Simulation summary

A (114)-oriented surface of Hg4SSe3 (space group P-4m2) was studied in r2SCAN meta-GGA, where its γ_surf equals 0.20 J/m².
Within PBEsol, with HSE06's band energies, LiAgGa2Te4 (lithium silver gallium telluride) (space group I-4) is found to have a weighted electron mobility μ(m*_DOS/me)^(3/2) of 57 cm²/(V s) and an electron mobility along the c axis of a tetragonal, trigonal or hexagonal crystal of 820 cm²/(V s).
Within r2SCAN meta-GGA, Zr3SnN (zirconium tin nitride) (space group Cmcm) is found to have a bulk modulus of 144 GPa.
Within r2SCAN+U+rVV10, In2V2O7 (indium vanadium oxide) (space group Fd-3m) is found to have a net spin moment of 0.18 μB per atom.